{"formula": "monoclinic SnGe2Se3", "sg": "P21/m, #11", "xc": "r2SCAN+rVV10", "dNN(Ge–Se) [angstrom]": 2.56, "dNN(Sn–Se) [angstrom]": 2.75}